Calculated properties

Crystal, Case, Theory, Remark, Result
a-In-Ga-O (cation ratio In:Ga = 1:1), "O atom (neighbours Ga at 1.87 Å (which has 4 O), In at 2.12 Å (5 O), In at 2.13 Å (4 O); 2.33 Å from the defect) at an O vacancy (charge +1; the missing O was bonded to 2 In and 1 Ga; nearest metals Ga at 1.7 Å, In at 1.9 Å, In at 2.7 Å, Ga at 3.1 Å and Ga at 3.2 Å)", HSE06 on r2SCAN geometries, a learned potential made the glass; this form is never the stable one in HSE06, s-orbital spin population in the atom's PAW sphere 0.006 electrons; p component of the local spin magnetization in the PAW sphere 0.059 electrons
a-InGaZnO₄ (cooling rate 270 K/ps), "Zn atom (neighbours O at 1.80, 1.92 and 2.01 Å; nearest metal Ga at 3.08 Å; 2.19 Å from the defect) at an O vacancy holding one H (charge 0; as H on metal; the missing O was bonded to 2 In and 1 Ga; nearest metals In at 2.0 Å, Zn at 2.2 Å, Zn at 2.6 Å, Zn at 2.7 Å and Ga at 2.9 Å)", r2SCAN, a learned potential made the glass; it may ionize in a larger cell, s-orbital spin population in the atom's PAW sphere 0.000 electrons; p component of the local spin magnetization in the PAW sphere 0.003 electrons; nd↑ − nd↓ in the atom's PAW sphere 0.008 electrons
a-Ga-Zn-O (cation ratio Ga:Zn = 5:1), "H atom (neighbours Ga at 1.61 Å (which has 3 O), Zn at 1.85 Å (4 O); nearest O at 2.41 and 2.73 Å) at an O vacancy holding one H (charge 0; as H on metal; the missing O was bonded to 2 Ga and 1 Zn; nearest metals Ga at 1.6 Å, Ga at 1.8 Å, Zn at 2.2 Å, Ga at 2.9 Å and Ga at 3.1 Å)", HSE06 on r2SCAN geometries, a learned potential made the glass; it may ionize in a larger cell; this form is never the stable one in HSE06, s-orbital spin population in the atom's PAW sphere 0.051 electrons
amorphous In-Ga-Zn oxide (In:Ga:Zn = 5:1:3), "In atom (neighbours O at 2.14, 2.18, 2.18, 2.20 and 2.20 Å; nearest metal In at 3.26 Å; 4.83 Å from the defect) at an O vacancy (charge +1; the missing O was bonded to 2 In, 1 Ga and 1 Zn; nearest metals Ga at 2.1 Å, In at 2.2 Å, In at 2.5 Å, Zn at 2.5 Å and In at 3.5 Å)", HSE06 on r2SCAN geometries, a learned potential made the glass; the structure isn't a minimum in HSE06; it may ionize in a larger cell; this form is never the stable one in HSE06, s-orbital spin population in the atom's PAW sphere 0.005 electrons; p component of the local spin magnetization in the PAW sphere 0.001 electrons; nd↑ − nd↓ in the atom's PAW sphere 0.000 electrons
amorphous phase of In-Ga-Zn-O with 1:3:2 cation stoichiometry, "O atom (neighbours Ga at 1.86 Å (which has 3 O), Ga at 1.88 Å (4 O), Zn at 1.96 Å (4 O); 2.74 Å from the defect) at an O vacancy holding one H (charge 0; as H on metal; the missing O was bonded to 1 Ga and 3 Zn; nearest metals Zn at 1.4 Å, Ga at 1.8 Å, Ga at 3.2 Å, Zn at 3.4 Å and Ga at 3.6 Å)", r2SCAN, a learned potential made the glass; this form is never the stable one in HSE06, s-orbital spin population in the atom's PAW sphere 0.006 electrons; p component of the local spin magnetization in the PAW sphere 0.051 electrons
amorphous In-Zn oxide (In:Zn = 1:5), "Zn atom (neighbours O at 1.95, 2.01, 2.03 and 2.15 Å; nearest metal Zn at 2.79 Å; 3.93 Å from the defect) at interstitial H (charge 0; as H on metal; nearest metals Zn at 1.7 Å, Zn at 1.7 Å, Zn at 2.4 Å, Zn at 2.7 Å and Zn at 2.8 Å)", HSE06 on r2SCAN geometries, a learned potential made the glass; this form is never the stable one in HSE06, s-orbital spin population in the atom's PAW sphere -0.002 electrons; p component of the local spin magnetization in the PAW sphere 0.001 electrons; nd↑ − nd↓ in the atom's PAW sphere 0.005 electrons
amorphous phase of In-Ga-Zn-O with 5:1:6 cation stoichiometry, "In atom (neighbours O at 2.09, 2.10, 2.12, 2.15 and 2.28 Å; nearest metal Zn at 3.01 Å; 4.16 Å from the defect) at interstitial H (charge 0; as H on metal; nearest metals Zn at 1.8 Å, Zn at 1.9 Å, In at 2.1 Å, Zn at 2.1 Å and In at 3.2 Å)", HSE06 on r2SCAN geometries, a learned potential made the glass; the structure isn't a minimum in HSE06; this form is never the stable one in HSE06, s-orbital spin population in the atom's PAW sphere -0.002 electrons; p component of the local spin magnetization in the PAW sphere 0.002 electrons; nd↑ − nd↓ in the atom's PAW sphere 0.003 electrons
a-Ga-Zn-O (cation ratio Ga:Zn = 1:2), "H atom (neighbours Zn at 1.85 Å (which has 4 O), Zn at 1.86 Å (4 O); nearest O at 2.37 and 2.47 Å) with the most spin in its sphere at interstitial H (charge 0; as H on metal; nearest metals Zn at 1.9 Å, Zn at 1.9 Å, Zn at 2.8 Å, Ga at 2.9 Å and Ga at 3.4 Å)", LAK on r2SCAN geometries, a learned potential made the glass; the structure isn't a minimum in HSE06; this form is never the stable one in HSE06, s-orbital spin population in the atom's PAW sphere 0.236 electrons
Ga₂O₃ with an amorphous structure, "Ga atom (neighbours O at 1.89, 1.89, 1.90, 1.93 and 1.95 Å; nearest metal Ga at 2.84 Å; 5.24 Å from the defect) at interstitial H (charge 0; as a hydroxyl; nearest metals Ga at 2.1 Å, Ga at 2.5 Å, Ga at 2.6 Å, Ga at 3.0 Å and Ga at 3.0 Å)", r2SCAN, a learned potential made the glass; it may ionize in a larger cell; this form is never the stable one in HSE06, s-orbital spin population in the atom's PAW sphere 0.005 electrons; p component of the local spin magnetization in the PAW sphere 0.001 electrons; nd↑ − nd↓ in the atom's PAW sphere 0.000 electrons
a-In-Zn-O (cation ratio In:Zn = 5:1), "In atom (neighbours O at 2.07, 2.11, 2.11, 2.18, 2.40 and 2.44 Å; nearest metal In at 3.12 Å; 4.98 Å from the defect) at an O vacancy holding one H (charge 0; as H on metal; the missing O was bonded to 3 In and 1 Zn; nearest metals Zn at 2.1 Å, In at 2.1 Å, In at 2.2 Å, In at 2.4 Å and In at 3.4 Å)", r2SCAN, a learned potential made the glass; it may ionize in a larger cell; this form is never the stable one in HSE06, s-orbital spin population in the atom's PAW sphere 0.002 electrons; p component of the local spin magnetization in the PAW sphere 0.001 electrons; nd↑ − nd↓ in the atom's PAW sphere 0.000 electrons
amorphous In-Ga-Zn oxide (In:Ga:Zn = 3:2:1), "In atom (neighbours O at 2.13, 2.15, 2.16, 2.17, 2.18 and 2.42 Å; nearest metal Ga at 2.86 Å; 5.12 Å from the defect) at an O vacancy holding one H (charge 0; as H on metal; the missing O was bonded to 1 Ga and 3 Zn; nearest metals Zn at 1.7 Å, Ga at 1.8 Å, Zn at 2.0 Å, In at 3.2 Å and Ga at 3.5 Å)", LAK on r2SCAN geometries, a learned potential made the glass; this form is never the stable one in HSE06, s-orbital spin population in the atom's PAW sphere 0.002 electrons; p component of the local spin magnetization in the PAW sphere 0.003 electrons; nd↑ − nd↓ in the atom's PAW sphere 0.002 electrons
amorphous In-Ga oxide (In:Ga = 1:2), "Ga atom (neighbours O at 1.82, 1.83 and 1.88 Å; nearest metal Ga at 3.03 Å; 1.87 Å from the defect) with the most spin in its sphere at an O vacancy (charge +1; the missing O was bonded to 2 In and 1 Ga; nearest metals Ga at 1.9 Å, In at 2.1 Å, In at 2.4 Å, Ga at 3.0 Å and Ga at 3.4 Å)", HSE06 on r2SCAN geometries, a learned potential made the glass; this form is never the stable one in HSE06, s-orbital spin population in the atom's PAW sphere 0.050 electrons; p component of the local spin magnetization in the PAW sphere 0.069 electrons; nd↑ − nd↓ in the atom's PAW sphere 0.014 electrons
amorphous phase of In-Ga-Zn-O with 1:1:4 cation stoichiometry, "Ga atom (neighbours O at 1.82, 1.84 and 1.92 Å; nearest metal Zn at 2.62 Å; 2.21 Å from the defect) with the most spin in its sphere at an O vacancy holding one H (charge 0; as H on metal; the missing O was bonded to 2 Ga and 2 Zn; nearest metals Zn at 1.4 Å, Ga at 1.9 Å, Ga at 2.3 Å, Zn at 2.6 Å and Zn at 3.0 Å)", HSE06 on r2SCAN geometries, a learned potential made the glass; this form is never the stable one in HSE06, s-orbital spin population in the atom's PAW sphere 0.068 electrons; p component of the local spin magnetization in the PAW sphere 0.091 electrons; nd↑ − nd↓ in the atom's PAW sphere 0.016 electrons
amorphous phase of In-Ga-Zn-O with 1:1:2 cation stoichiometry, "O atom (neighbours In at 2.11 Å (which has 4 O), Zn at 2.18 Å (4 O), Zn at 2.23 Å (5 O), In at 2.28 Å (5 O); 2.64 Å from the defect) at an O vacancy (charge +1; the missing O was bonded to 2 In and 1 Ga; nearest metals Ga at 1.8 Å, In at 2.2 Å, In at 2.2 Å, Ga at 3.3 Å and Ga at 3.5 Å)", HSE06 on r2SCAN geometries, a learned potential made the glass; it may ionize in a larger cell; this form is never the stable one in HSE06, s-orbital spin population in the atom's PAW sphere 0.008 electrons; p component of the local spin magnetization in the PAW sphere 0.048 electrons
amorphous phase of In-Ga-Zn-O with 1:2:1 cation stoichiometry, "Ga atom (neighbours O at 1.82, 1.87, 1.89 and 1.89 Å; nearest metal Zn at 2.79 Å; 3.69 Å from the defect) at interstitial H (charge 0; as H on metal; nearest metals Zn at 1.6 Å, Ga at 2.6 Å, Zn at 3.2 Å, Ga at 3.4 Å and In at 3.4 Å)", LAK on r2SCAN geometries, a learned potential made the glass; the structure isn't a minimum in HSE06; this form is never the stable one in HSE06, s-orbital spin population in the atom's PAW sphere -0.003 electrons; p component of the local spin magnetization in the PAW sphere -0.001 electrons; nd↑ − nd↓ in the atom's PAW sphere 0.002 electrons
amorphous In-Zn oxide (In:Zn = 1:1), "In atom (neighbours O at 2.11, 2.16, 2.16, 2.22, 2.26 and 2.28 Å; nearest metal Zn at 2.97 Å; 5.42 Å from the defect) at an O vacancy (charge +1; the missing O was bonded to 1 In and 2 Zn; nearest metals Zn at 1.7 Å, Zn at 2.0 Å, In at 2.4 Å, In at 3.4 Å and Zn at 3.6 Å)", LAK on r2SCAN geometries, a learned potential made the glass; the structure isn't a minimum in HSE06; it may ionize in a larger cell; this form is never the stable one in HSE06, s-orbital spin population in the atom's PAW sphere 0.002 electrons; p component of the local spin magnetization in the PAW sphere 0.001 electrons; nd↑ − nd↓ in the atom's PAW sphere 0.000 electrons
a-Ga-Zn-O (cation ratio Ga:Zn = 1:1), "H atom (neighbours Ga at 1.70 Å (which has 3 O), Ga at 1.75 Å (2 O); nearest O at 2.72 and 2.80 Å) at an O vacancy holding one H (charge 0; as H on metal; the missing O was bonded to 2 Ga and 1 Zn; nearest metals Ga at 1.6 Å, Ga at 1.9 Å, Zn at 2.5 Å, Zn at 3.0 Å and Zn at 3.3 Å)", r2SCAN, a learned potential made the glass; this form is never the stable one in HSE06, s-orbital spin population in the atom's PAW sphere 0.030 electrons
amorphous Ga-Zn oxide (Ga:Zn = 2:1), "H atom (neighbours Ga at 1.66 Å (which has 3 O), Zn at 1.80 Å (3 O); nearest O at 2.51 and 2.71 Å) at an O vacancy holding one H (charge 0; as H on metal; the missing O was bonded to 2 Ga and 1 Zn; nearest metals Ga at 1.7 Å, Ga at 2.1 Å, Zn at 2.2 Å, Ga at 3.1 Å and Ga at 3.3 Å)", HSE06 on r2SCAN geometries, a learned potential made the glass; it may ionize in a larger cell; this form is never the stable one in HSE06, s-orbital spin population in the atom's PAW sphere 0.011 electrons
a-In-Ga-O (cation ratio In:Ga = 1:5), "Ga atom (neighbours O at 1.84, 1.85, 1.86 and 1.87 Å; nearest metal Ga at 3.07 Å; 4.65 Å from the defect) at an O vacancy (charge +1; the missing O was bonded to 1 In and 2 Ga; nearest metals Ga at 1.5 Å, Ga at 2.0 Å, In at 2.5 Å, Ga at 3.3 Å and Ga at 3.6 Å)", HSE06 on r2SCAN geometries, a learned potential made the glass; this form is never the stable one in HSE06, s-orbital spin population in the atom's PAW sphere 0.002 electrons; p component of the local spin magnetization in the PAW sphere 0.001 electrons; nd↑ − nd↓ in the atom's PAW sphere 0.001 electrons
amorphous phase of In-Ga-Zn-O with 2:3:1 cation stoichiometry, "Zn atom (neighbours O at 1.95, 2.11, 2.15, 2.26 and 2.38 Å; H at 1.76 Å; nearest metal Ga at 3.08 Å; 1.76 Å from the defect) at interstitial H (charge 0; as H on metal; nearest metals Zn at 1.8 Å, Ga at 2.6 Å, Ga at 2.7 Å, Ga at 2.9 Å and Zn at 3.1 Å)", HSE06 on r2SCAN geometries, a learned potential made the glass; this form is never the stable one in HSE06, s-orbital spin population in the atom's PAW sphere 0.010 electrons; p component of the local spin magnetization in the PAW sphere 0.021 electrons; nd↑ − nd↓ in the atom's PAW sphere 0.037 electrons
amorphous In-Ga-Zn oxide (In:Ga:Zn = 2:1:1), "O atom (neighbours Ga at 1.90 Å (which has 4 O), Zn at 1.92 Å (4 O), In at 2.12 Å (5 O), In at 2.40 Å (6 O); 2.36 Å from the defect) at interstitial H (charge 0; as H on metal; nearest metals Zn at 1.7 Å, In at 2.5 Å, Ga at 2.6 Å, In at 2.7 Å and In at 2.7 Å)", r2SCAN, a learned potential made the glass; this form is never the stable one in HSE06, s-orbital spin population in the atom's PAW sphere 0.005 electrons; p component of the local spin magnetization in the PAW sphere 0.097 electrons